Simulation summary

DFT-r2SCAN run on Zn-substituted polar orthorhombic ZrO2 with Zn on 3.12% of cation sites and 1.56% of the O sites vacant to compensate it, (001) epitaxial film, biaxial strain of -2%, alloy modelled by one Zr31ZnO63 SQS, spatially uniform switching via a tetragonal structure (remark: not checked against measurements) finished: switching barrier Eb = 33.2 meV per formula unit, end-point energy difference of the switching path (final minus initial) at fixed dopant arrangement = 10.1 meV per formula unit, half of the polarisation reversal 2P_s along the c-axis = 54.3 μC/cm2
DFT (LDA) run on Hf0.75Zr0.25O2, polar orthorhombic Pca21 structure, O sublattice 6.25% vacant with no charge compensation, fully relaxed, one Hf24Zr8O60 SQS, uniform switching through the tetragonal P4_2/nmc structure (remark: not checked against measurements) finished: switching barrier Eb = 70.9 meV per formula unit, end-point energy difference of the switching path (final minus initial) at fixed dopant arrangement = 10.6 meV per formula unit
r2SCAN+rVV10 run on wurtzite Zn0.67Mg0.33O in which Li replaces 8.33% of the cations and 4.17% of the O sites are left vacant for charge compensation, stress-free, one Zn28Mg16Li4O46 SQS, homogeneous ferroelectric reversal along the path through the layered-hexagonal nonpolar reference (remark: not checked against measurements) finished: switching barrier Eb = 37.4 meV per formula unit, end-point energy difference of the switching path (final minus initial) at fixed dopant arrangement = 11.0 meV per formula unit, half of the polarisation reversal 2P_s along the c-axis = 73.9 μC/cm2
r2SCAN+rVV10 run on wurtzite Al0.75Sc0.25N with As on 2.08% of the anion sites, stress-free, one quasi-random Al36Sc12N47As cell, uniform polarization reversal through the layered hexagonal structure (remark: not checked against measurements) finished: switching barrier Eb = 164.0 meV per formula unit, end-point energy difference of the switching path (final minus initial) at fixed dopant arrangement = 16.4 meV per formula unit, half of the polarisation reversal 2P_s along the c-axis = 113.1 μC/cm2
DFT-r2SCAN run on Hf0.5Zr0.5O2 (polar orthorhombic, No. 29) doped with Zn and W on 3.12% and 3.12% of the cation sites respectively, fully relaxed, one Hf15Zr15ZnWO64 SQS, uniform switching through the tetragonal P4_2/nmc structure (remark: not checked against measurements; the tetragonal structure is no minimum here, so the path may pass by others) finished: switching barrier Eb = 50.2 meV per formula unit, end-point energy difference of the switching path (final minus initial) at fixed dopant arrangement = -0.1 meV per formula unit, half of the polarisation reversal 2P_s along the c-axis = 50.6 μC/cm2
DFT-r2SCAN run on polar orthorhombic (Pca21) ZrO2 with Ce on 12.5% of the cation sites, (111) film at +2% biaxial strain, one quasi-random Zr28Ce4O64 cell, uniform polarization reversal with oxygen crossing the cation planes, through Pbcm (remark: not checked against measurements) finished: switching barrier Eb = 156.5 meV per formula unit, end-point energy difference of the switching path (final minus initial) at fixed dopant arrangement = -6.3 meV per formula unit, half of the polarisation reversal 2P_s along the c-axis = 76.9 μC/cm2
DFT (LDA) run on Hf0.5Zr0.5O2 (polar orthorhombic, No. 29) doped with Zn and W on 6.25% and 6.25% of the cation sites respectively, fully relaxed, one Hf14Zr14Zn2W2O64 SQS, uniform switching through the tetragonal P4_2/nmc structure (remark: not checked against measurements) finished: switching barrier Eb = 39.2 meV per formula unit, end-point energy difference of the switching path (final minus initial) at fixed dopant arrangement = -3.8 meV per formula unit, half of the polarisation reversal 2P_s along the c-axis = 55.6 μC/cm2
HSE06 on r2SCAN+rVV10 geometries run on wurtzite Zn0.67Mg0.33O with In on 4.17% of the cation sites and compensating vacancies on 2.08% of the cation sites, stress-free, one quasi-random Zn29Mg16In2O48 cell, lowest unconstrained path found for polarization reversal in 48 formula units (remark: not checked against measurements) finished: switching barrier Eb = 39.2 meV per formula unit
DFT-r2SCAN run on HfO2 (polar orthorhombic, No. 29) doped with Y and P on 3.12% and 3.12% of the cation sites respectively, fully relaxed, one Hf30YPO64 SQS, uniform shift-across (SA) switching path through Pbcm, O passing through the cation planes (remark: not checked against measurements) finished: switching barrier Eb = 184.5 meV per formula unit, end-point energy difference of the switching path (final minus initial) at fixed dopant arrangement = 4.1 meV per formula unit, half of the polarisation reversal 2P_s along the c-axis = 75.6 μC/cm2
DFT-r2SCAN run on ZrO2 (polar orthorhombic, No. 29) doped with La and Nb on 6.25% and 6.25% of the cation sites respectively, (001) film, -2% biaxial strain, Zr28La2Nb2O64 SQS cell, homogeneous polarization switching with polar and spacer layers interchanged (remark: not checked against measurements) finished: switching barrier Eb = 28.8 meV per formula unit, end-point energy difference of the switching path (final minus initial) at fixed dopant arrangement = -3.1 meV per formula unit, half of the polarisation reversal 2P_s along the c-axis = 56.3 μC/cm2
DFT-PBEsol run on Be-substituted polar orthorhombic HfO2 with Be on 3.12% of cation sites and 1.56% of the O sites vacant to compensate it, (001) film, -2% biaxial strain, Hf31BeO63 SQS cell, homogeneous polarization switching with polar and spacer layers interchanged (remark: not checked against measurements) finished: switching barrier Eb = 56.4 meV per formula unit, end-point energy difference of the switching path (final minus initial) at fixed dopant arrangement = -10.7 meV per formula unit, half of the polarisation reversal 2P_s along the c-axis = 53.2 μC/cm2
HSE06 on r2SCAN+rVV10 geometries run on Y-substituted polar orthorhombic HfO2 with Y on 6.25% of cation sites and 1.56% of the O sites vacant to compensate it, ε = 0% (biaxial), (001) film, Hf30Y2O63 SQS supercell, uniform P reversal, oxygen moving across the cation planes via a Pbcm structure (remark: not checked against measurements) finished: switching barrier Eb = 194.0 meV per formula unit
DFT-PBEsol run on ZrO2 (polar orthorhombic, No. 29) doped with Ge and Ce on 3.12% and 3.12% of the cation sites respectively, fully relaxed, one Zr30GeCeO64 SQS, uniform shift-across (SA) switching path through Pbcm, O passing through the cation planes (remark: not checked against measurements) finished: switching barrier Eb = 136.8 meV per formula unit, end-point energy difference of the switching path (final minus initial) at fixed dopant arrangement = 1.8 meV per formula unit, half of the polarisation reversal 2P_s along the c-axis = 71.7 μC/cm2
r2SCAN+rVV10 run on polar orthorhombic (Pca21) ZrO2 with Se on 6.25% of the anion sites, stress-free, Zr32O60Se4 cell, uniform polarization reversal through the tetragonal structure (remark: not checked against measurements; the tetragonal structure is no minimum here, so the path may pass by others) finished: switching barrier Eb = 194.2 meV per formula unit, end-point energy difference of the switching path (final minus initial) at fixed dopant arrangement = -0.1 meV per formula unit, half of the polarisation reversal 2P_s along the c-axis = 61.0 μC/cm2
DFT-PBEsol run on wz-GaN with a cation-site Fe concentration of 8.33%, stress-free, one Ga44Fe4N48 SQS, homogeneous ferroelectric reversal along the path through the layered-hexagonal nonpolar reference (remark: not checked against measurements; an electronic state is unsure) finished: switching barrier Eb = 423.8 meV per formula unit, end-point energy difference of the switching path (final minus initial) at fixed dopant arrangement = 0.0 meV per formula unit
r2SCAN+rVV10 run on polar orthorhombic (Pca21) Hf0.5Zr0.5O2 with Sr on 3.12% of the cation sites and compensating vacancies on 1.56% of the O sites, (001) film at 0% biaxial strain, one quasi-random Zr16Hf15SrO63 cell, uniform polarization reversal through the tetragonal structure (remark: not checked against measurements) finished: switching barrier Eb = 58.6 meV per formula unit, end-point energy difference of the switching path (final minus initial) at fixed dopant arrangement = 29.6 meV per formula unit, half of the polarisation reversal 2P_s along the c-axis = 48.5 μC/cm2
r2SCAN+rVV10 run on wurtzite GaN co-doped with Li (16.7% of cation sites) and Ta (16.7% of cation sites), σ = 0, Ga32Li8Ta8N48 SQS (one configuration), lowest path found for P reversal of 48 f.u., no constraint on the path (remark: not checked against measurements) finished: switching barrier Eb = 66.5 meV per formula unit
HSE06 on r2SCAN+rVV10 geometries run on Nd-substituted polar orthorhombic HfO2 with Nd on 6.25% of cation sites and 1.56% of the O sites vacant to compensate it, (111) film, +2% biaxial strain, Hf30Nd2O63 SQS cell, homogeneous polarization switching with polar and spacer layers interchanged (remark: not checked against measurements; may be too low, as this method's own top may lie elsewhere; another path to the same state is lower) finished: switching barrier Eb = 36.5 meV per formula unit
r2SCAN+rVV10 run on ZrO2 (polar orthorhombic, No. 29) doped with Zn and Mo on 6.25% and 6.25% of the cation sites respectively, fully relaxed, one Zr28Zn2Mo2O64 SQS, uniform shift-across (SA) switching path through Pbcm, O passing through the cation planes (remark: not checked against measurements) finished: switching barrier Eb = 107.3 meV per formula unit, end-point energy difference of the switching path (final minus initial) at fixed dopant arrangement = 3.8 meV per formula unit, half of the polarisation reversal 2P_s along the c-axis = 68.8 μC/cm2
r2SCAN+rVV10 run on Hf0.5Zr0.5O2, polar orthorhombic Pca21 structure, O sublattice 1.56% vacant with no charge compensation, ε = +2% (biaxial), (001) film, Hf16Zr16O63 SQS supercell, uniform P reversal, oxygen moving across the cation planes via a Pbcm structure (remark: not checked against measurements) finished: switching barrier Eb = 137.9 meV per formula unit, end-point energy difference of the switching path (final minus initial) at fixed dopant arrangement = -0.3 meV per formula unit, half of the polarisation reversal 2P_s along the c-axis = 68.9 μC/cm2
r2SCAN+rVV10 run on polar orthorhombic (Pca21) HfO2 with La on 12.5% of the cation sites and compensating vacancies on 3.12% of the O sites, (111) film at 0% biaxial strain, one quasi-random Hf28La4O62 cell, uniform polarization reversal with oxygen crossing the cation planes, through Pbcm (remark: not checked against measurements; includes an atom's hop to another site) finished: switching barrier Eb = 188.3 meV per formula unit, end-point energy difference of the switching path (final minus initial) at fixed dopant arrangement = 56.4 meV per formula unit, half of the polarisation reversal 2P_s along the c-axis = 73.9 μC/cm2, out-of-plane component of the spontaneous polarization (Ps) = 42.8 μC/cm2
DFT-r2SCAN run on Sr-substituted polar orthorhombic ZrO2 with Sr on 6.25% of cation sites and 3.12% of the O sites vacant to compensate it, (111) film, εxx = εyy = 0%, single SQS cell (Zr30Sr2O62), lowest unconstrained switching pathway found, 32 f.u. switched (remark: not checked against measurements) finished: switching barrier Eb = 28.6 meV per formula unit
HSE06 on r2SCAN+rVV10 geometries run on wurtzite GaN with Li on 8.33% of the cation sites and Ti on 16.7% of the cation sites, stress-free, one quasi-random Ga36Ti8Li4N48 cell, uniform polarization reversal through the layered hexagonal structure (remark: not checked against measurements) finished: switching barrier Eb = 294.7 meV per formula unit
DFT-r2SCAN run on HfO2 (polar orthorhombic, No. 29) doped with La and V on 3.12% and 3.12% of the cation sites respectively, σ = 0, Hf30LaVO64 SQS (one configuration), lowest path found for P reversal of 32 f.u., no constraint on the path (remark: not checked against measurements) finished: switching barrier Eb = 39.1 meV per formula unit